Simulation summary

1. monoclinic AlInBSb3 [Cm, monoclinic]: DFT (r2SCAN) formation energy 0.07 eV per atom
2. monoclinic LuCl2Br [C2/m, monoclinic]: SCAN (remark: doubtful: it includes the strain energy of another functional's geometry) formation energy -2.44 eV per atom
3. orthorhombic CdBeSe2 [Pmn2_1, orthorhombic]: DFT (r2SCAN) formation energy -0.79 eV per atom
4. tetragonal CuWTi [P4/nmm, tetragonal]: DFT (PBEsol) formation energy -0.14 eV per atom
5. Pt2Ni3Si2 [C2/m]: SevenNet-0 (machine-learned potential) formation energy -0.59 eV per atom
6. Rb2LiCrBr6 [P-3m1]: DFT (PBEsol) formation energy -1.48 eV per atom
7. rhombohedral CuRb4CsSb2 [R-3m, rhombohedral]: optB88-vdW formation energy -0.51 eV per atom
8. tetragonal ordered Ga0.2Al0.8N [I4/m, tetragonal]: DFT (PBEsol) formation energy -1.11 eV per atom
9. tetragonal IrYSi3 [I4mm, tetragonal]: r2SCAN+SOC (remark: doubtful: it includes the strain energy of another functional's geometry) formation energy -0.83 eV per atom
10. hexagonal NiRu3Mo2 [P-6m2, hexagonal]: optPBE-vdW (remark: doubtful: it includes the strain energy of another functional's geometry) formation energy 0.11 eV per atom
11. monoclinic GaSc3Y4C4O4 [Pm, monoclinic]: DFT (r2SCAN) formation energy -1.93 eV per atom
12. rhombohedral Co2Fe2Ge [R-3m, rhombohedral]: hybrid DFT (HSE06) (remark: doubtful: it includes the strain energy of another functional's geometry) formation energy -0.25 eV per atom
13. rhombohedral CoMgO3 [R-3, rhombohedral]: hybrid DFT (HSE06) (remark: doubtful: it includes the strain energy of another functional's geometry) formation energy -1.68 eV per atom
14. orthorhombic Al3Ru4Ge3 [Cmmm, orthorhombic]: DFT-LDA (remark: doubtful: it includes the strain energy of another functional's geometry) formation energy -0.43 eV per atom
15. monoclinic Nb2NiS6 [C2/m, monoclinic]: r2SCAN+rVV10 formation energy -1.05 eV per atom
16. cubic TiSe2 [Fd-3m, cubic]: vdW-DF3-opt2 formation energy -1.13 eV per atom